Simulation summary

Compound & Space group & Theory & Remark & Shear modulus (Hill average) [GPa] & Young's modulus (Hill average) [GPa] & Elastic constant C11 [GPa] & Elastic constant C12 [GPa] & Elastic constant C13 [GPa] & Elastic constant C33 [GPa] \\
\hline
scandium iron cobalt carbide ScFe$_2$CoC & P4/mmm & SevenNet-l3i5 (machine-learned potential) & doubtful: the cell is unstable against strain in DFT & 66.32 & 181.0 & 347.0 & 161.2 & 147.3 & 403.3 \\